{"formula": "oxygen vacancy in amorphous In–Y–O (In:Y = 5:1)", "case": "mean over 5 sites with 4 In around the O site", "xc": "DFT-HSE06", "remark": "a learned potential made the glass; not checked against measurements; the RPA puts such levels lower in energy; some of its traps are shallow in r2SCAN, and may ionise in a larger cell; leaves out sites that trap nothing; at some sites another trap is over 1 eV lower", "charge-state transition level (0/2+) under the CBM [eV]": -0.30, "+2/0 defect level depth below the conduction band edge (positive = below EC), after any hop to a lower-energy site in each charge state [eV]": -0.37, "ε(+2/0) below the CBM, with both charge states at the same site [eV]": -0.02}
{"formula": "a Ge vacancy near the interface of HfO2 on Ge(001)", "case": "1.8 Å into the Ge from interface 1, the upper (001) face of Ge against HfO2, at a site bonded to 4 Ge", "xc": "TASK", "remark": "one site in one model; one charge is only metastable; includes a wider rearrangement of the stack; not converged with the cell's size; the same calculation in HSE06 missed its lab check", "thermodynamic charge-state transition energy (+1/0) from the top of the germanium valence band [eV]": 1.81, "thermodynamic charge-state transition energy (-2/-3) from the top of the germanium valence band [eV]": 1.55, "thermodynamic charge-state transition energy (-2/-4) from the top of the germanium valence band [eV]": 1.37, "thermodynamic charge-state transition energy (-3/-4) from the top of the germanium valence band [eV]": 1.18}
{"formula": "amorphous oxide with a metal composition of In:Ga:Zn = 1:3:6", "case": "O atom (bonded to 1 Ga and 2 Zn; 2.97 Å from the defect) at interstitial H (charge -1; as H on metal; nearest metals Zn at 1.7 Å, Ga at 1.9 Å, Zn at 2.1 Å, Ga at 2.4 Å and Zn at 2.9 Å)", "xc": "DFT-r2SCAN", "remark": "not checked against measurements; a learned potential made the glass; usually not the lowest form at this charge; without the cell's charged background, about 0.2 eV higher per unit of positive charge; with the core hole its sign may differ", "initial-state O 1s core-level shift (CLS) from the mean O binding energy in the defect-free film [eV]": -0.39, "initial-state contribution to the O 1s binding energy shift, referenced to the same atom with no defect present [eV]": -0.08}
{"formula": "amorphous In-Ga-Zn oxide (In:Ga:Zn = 10:1:1)", "case": "O atom (bonded to 3 In and 1 Zn; 3.56 Å from the defect) at an O vacancy with one H 2.6 Å away (charge -1; as H on metal; the missing O was bonded to 3 In; the metals nearest to the vacant site are In at 1.9 Å, In at 2.2 Å, In at 2.3 Å, In at 2.9 Å and Zn at 3.2 Å)", "xc": "HSE06 on r2SCAN geometries", "remark": "such values missed their lab check; a learned potential made the glass; it may ionize in a larger cell; metals trap two of the electrons, and in HSE06 such forms are almost never as stable as charge +1", "C_Q (e²qQ/h) of ¹⁷O [MHz]": 3.63}